First-principles data

free-standing (111) slab of polar orthorhombic (Pca21) Hf₀.₅Zr₀.₅O₂ with 5 cation layers, polar axis c, Hf and Zr in alternate planes, with 1 × (3 O replaced by 2 N) on each face per 45 Å² cell by r²SCAN+rVV10 (remark: not checked against measurements) → avg. N bond length (N CN = 4, negative polar face) 2.15 Å, avg. N Bader charge (bound to 4 cations, negative polar face) -1.71 e, avg. O bond length (O CN = 2, negative polar face) 2.00 Å, avg. O Bader charge (bound to 2 cations, negative polar face) -1.31 e, avg. O bond length (O CN = 3, negative polar face) 2.20 Å, avg. O Bader charge (bound to 3 cations, negative polar face) -1.35 e